Simulation summary

With PBEsol on r2SCAN+rVV10 geometries, we obtain for a polar o-phase (Pca21) ZrO₂ (101) film with 5 layers of metal ions and vacuum on both sides (bulk polarization along c, pristine surfaces, named by the polarization of the unrelaxed slab) (remark: not checked against measurements) a bulk energy difference ΔE, parent phase minus monoclinic (P21/c) phase of 52.3 meV per cation.

With one-shot HSE06 on r2SCAN+rVV10 orbitals and geometries, we obtain for a polar o-phase (Pca21) HfO₂ (011) film with 8 layers of metal ions and vacuum on both sides (P ∥ c, OH⁻(ads) on the P+ face and H⁺(ads) on the P− face, 2 of each per 37 Å² cell) (remark: not checked against measurements) a bulk energy difference ΔE, parent phase minus monoclinic (P21/c) phase of 71.9 meV per cation.